According to r²SCAN, Li2N3NaO9 (C2/c) has an electronic permittivity of 2.42, a lowest optical vibration of 73 cm⁻¹, a highest vibration at Γ, with the longitudinal shift of 1506 cm⁻¹ and a polar coupling factor 1/ε∞ − 1/ε0 of 0.286.

At the r²SCAN+rVV10, averaged at 300 K level, RbS3Ta (P63mc) shows a mean hole mass of 1.02 mₑ.

At the PBEsol, for the best-conducting or the mean polarisation level, BSc2 (R-3m) (wavelength: 633, thickness: 10) (remark: above a zero of ε1 at 3.32 eV that is too damped to count) shows an energy of the lowest plasmon for the best-conducting or the mean polarisation of 6.08 eV.

According to DD-RSH-CAM with spin-orbit coupling, AsF5Tl2 (Fmm2) has a calculated excess of the least direct gap over the band gap by DD-RSH-CAM of 0.40 eV.

At the HSE level, Ge3NiP4 (P-43m) shows a calculated least direct gap of 0.49 eV.

At the r²SCAN+rVV10, for the best-conducting or the mean polarisation level, AcLiSSb2 (P4/nmm) shows an energy of the lowest plasmon for the best-conducting or the mean polarisation of 12.91 eV.

At the r²SCAN with spin-orbit coupling level, Br14Sn3Sr5Te (Imm2) shows a Rashba coefficient of the conduction edge in r2SCAN of 0.30 eV Å, a share of the conduction edge's spins on one axis in r2SCAN of 99 %, an overall share of the conduction edge's spins on one axis in r2SCAN of 99 % and a valley splitting of the valence edge in r2SCAN of 0.000 meV.

According to rev-vdW-DF2, F3HgSc (Pm-3m) has a density of 6.70 g/cm³ and an energy above competing phases of 257 meV/atom.

At the r²SCAN level, BaZnTe2O7 (Ama2) shows a density of 6.04 g/cm³, an energy above competing phases of -16 meV/atom and a cohesive energy of 4.24 eV/atom.

At the r²SCAN level, In2LiMg (Pmm2) shows a density of 5.07 g/cm³, an energy above competing phases of 24 meV/atom, a cohesive energy of 2.26 eV/atom and a states at Fermi level of 0.29 per eV per atom.

At the r²SCAN level, filled skutterudite As12LaRu4 shows a density of 7.67 g/cm³, an energy above competing phases of -20 meV/atom, a cohesive energy of 4.30 eV/atom and a states at Fermi level of 0.40 per eV per atom.

At the HSE level, Li3N (Fm-3m) shows a calculated least direct gap of 5.70 eV.

At the r²SCAN level, Ga2Mg2Zn (I4/mmm) shows a width of the hyperbolic range of photon energy of 0.00 eV, a chroma C* of 1, a lightness L* of 95, a redness a* of -1, a yellowness b* of -1 and a least plasma energy over polarisations of 6.74 eV.

According to r²SCAN, averaged at 300 K, CdZr(BO3)2 (R-3) has a mean hole mass of 1.32 mₑ.

At the PBEsol, for the best-conducting or the mean polarisation level, B6CrTa2 (P6/mmm) (wavelength: 633, thickness: 10) (remark: above a zero of ε1 at 3.60 eV that is too damped to count) shows an energy of the lowest plasmon for the best-conducting or the mean polarisation of 23.87 eV.

According to r²SCAN, antiperovskite PPt3Sr has a spin polarisation of the current, negative for the minority spin of 0.0 %, a lowest plasma frequency of any direction of 3.45 eV, a highest plasma frequency of any direction of 4.04 eV, a resistivity times mean free path of 18.4 10⁻¹⁶ Ω m², a resistivity times mean free path, along the best axis of 14.1 10⁻¹⁶ Ω m² and a resistivity times mean free path, along the worst axis of 21.8 10⁻¹⁶ Ω m².